Simulation summary

| formula | space group | system | theory | remark | result | observed |
|---|---|---|---|---|---|---|
| Rb2PdOSe | Imm2, No. 44 | - | HSE | - | a-axis length 3.411 angstrom; cell length b 9.978 angstrom; c-axis lattice parameter 7.122 angstrom; crystallographic density Dx 5.101 g/cc; mean nearest-neighbor separation 2.488 angstrom; shortest Pd–X distance (X in the first shell) 2.169 angstrom | - |
| Cd3S2Se | P31m, No. 157 | - | r²SCAN | - | calculated electronic band gap 1.38 eV | - |
| ZnReO3 | R-3 | - | GGA-PBEsol | - | C33 353.0 GPa; C44 42.42 GPa; ν_VRH 0.362; isotropic aggregate VP 5.516 km/s; transverse acoustic velocity vT in polycrystalline form 2.565 km/s; Debye temperature (elastic) 395.7 K | - |
| Sr2Sc2O5 | C2/m, No. 12 | under 2.5 GPa | r²SCAN | without LO-TO splitting | top zone-centre optical mode 588 1/cm | - |
| wurtzite AlN | P63mc, No. 186 | +2% [0001] uniaxial strain | r²SCAN | - | elastic strain energy 4.424 meV per atom; uniaxial tensile stress (negative in compression) 7.153 GPa | - |
| Ru | Fm-3m, No. 225 | - | GGA-PBEsol | - | isotropic aggregate VP 6.976 km/s; transverse acoustic velocity vT in polycrystalline form 3.989 km/s; Debye temperature (elastic) 556.0 K | Ru (P63/mmc): longitudinal speed of sound = 6530 m/s, Debye temperature = 600 K (0 K); Ru (hcp, P63/mmc): transverse speed of sound = 3740 m/s |
| PbSiN2 | I-42d, No. 122 | fixed CaSiN2 cell | GGA-PBEsol | without LO-TO splitting | top zone-centre optical mode 1057 1/cm | - |
| TaNi5 | F-43m, No. 216 | +1.2% [111] uniaxial strain | r²SCAN | - | lowest zone-center optical phonon frequency (negative if imaginary) 102.1 1/cm | - |
| MgYNi2Ga2 | C2/m | - | r2SCAN+rVV10 | - | average volume per atom 16.4 Å³/atom | - |
| Zr2Co | I4/mmm, No. 139 | - | GGA-PBEsol | - | lowest zone-center optical phonon frequency (negative if imaginary) 139.5 1/cm | - |
| Ga2AlP2Sb | I-4m2, No. 119 | - | r²SCAN | - | hole conductivity effective mass (directional harmonic mean) 0.202 m₀ | - |
| Y3Ag2Al | P4/mmm, No. 123 | - | r²SCAN | - | a-axis length 3.601 angstrom; c-axis lattice parameter 10.98 angstrom; crystallographic density Dx 5.939 g/cc; mean nearest-neighbor separation 3.124 angstrom | - |
| InAl3PSb3 | R3m | -3% uniaxial strain along [11-20], other dimensions held | r²SCAN | - | elastic strain energy 9.000 meV per atom; uniaxial tensile stress (negative in compression) -3.458 GPa | - |
| LaBiSc2O6 | Imm2, No. 44 | - | GGA-PBEsol | doubtful | effective mass of electrons 0.76 m₀ | - |
| Ti6Nb3NiPd2 | Cmmm, No. 65 | - | HSE | - | electronic density of states near the Fermi level (within about 0.4 eV) 0.744 states/eV per atom | - |
| BaMg2P2 | Fddd, No. 70 | - | GGA-PBEsol | - | Debye temperature (elastic) 272.2 K | - |
| Be2LiGaSe4 | I-42m, No. 121 | - | r²SCAN | - | average volume per atom 19.8 Å³/atom | - |
| Al3NP2 | P63mc | - | GGA-PBEsol | - | average volume per atom 16.8 Å³/atom | - |
| In5P3AsSb | Cm | +2.25% biaxial strain in the (001) plane | DFT-LDA | - | elastic strain energy 8.289 meV per atom; mean in-plane stress σ∥ (positive = tensile) 2.129 GPa | - |
| Pd3Pt3GeSi2 | P-6, No. 174 | - | SevenNet-0 (machine-learned potential) | - | average volume per atom 15.1 Å³/atom | - |
| BaPd2 | P6/mmm | - | DFT-LDA | - | lowest zone-center optical phonon frequency (negative if imaginary) 78.51 1/cm | - |
| Li5AgCu4 | Cmmm, No. 65 | -2.25% [100] uniaxial strain | HSE | doubtful | elastic strain energy 1.580 meV per atom | - |
| GaAl3SeTe5 | Pm, No. 6 | fixed GaSb3SeTe5 cell | HSE | - | calculated electronic band gap 0.78 eV | - |
| PtTiCuAl3 | Pmm2, No. 25 | - | GGA-PBEsol | - | isotropic aggregate VP 5.443 km/s; transverse acoustic velocity vT in polycrystalline form 2.816 km/s; Debye temperature (elastic) 367.0 K | - |